Computed values

Calculations on ClLiO<sub>2</sub> (Cmcm, #63) (under 1 GPa pressure) with HSE06+D3 yield a longest distance from O to its first shell of neighbours of 1.542 Å and a change in volume of -4.716 %.
Calculations on Li<sub>2</sub>O<sub>3</sub>Sn (Cmmm, #65) with HSE06 yield a longest distance from O to its first shell of neighbours of 2.153 Å.
Calculations on O<sub>12</sub>Sc<sub>5</sub>WY (P1, #1) with r2SCAN yield a longest distance from O to its first shell of neighbours of 2.315 Å.
With rVV10, we obtain for F<sub>2</sub>OSe (P1, #1) (under 2 GPa pressure) a longest distance from O to its first shell of neighbours of 1.618 Å and a change in volume of -11.35 %.
Calculations on BiO2 (C2/c) (+2% uniaxial strain along [001]) with r2SCAN yield a longest distance from O to its first shell of neighbours of 2.330 Å and a mean transverse strain of -0.224 %.
With r2SCAN, we obtain for Bi<sub>2</sub>O<sub>7</sub>Si<sub>2</sub> (C2/m, #12) (under 6 GPa pressure) a longest distance from O to its first shell of neighbours of 1.648 Å and a change in volume of -6.924 %.
Calculations on NaNO2 (Imm2) (at 2.5 GPa) with PBEsol yield a longest distance from O to its first shell of neighbours of 1.265 Å and a change in volume of -7.784 %.
Calculations on orthorhombic O<sub>3</sub>SrZr (Pnma, #62) (biaxially strained by +2% in the (001) plane) with r2SCAN yield a longest distance from O to its first shell of neighbours of 2.132 Å and a strain normal to the (001) plane of -1.589 %.